Computed values

Sr4Te3 [R-3m], (01-15) surface | r²SCAN+rVV10 | surface energy γ: 0.46 J/m^2
Y6FeSb2 [P-62m] | r²SCAN+rVV10 | ΔE$_f$: -0.64 eV atom⁻¹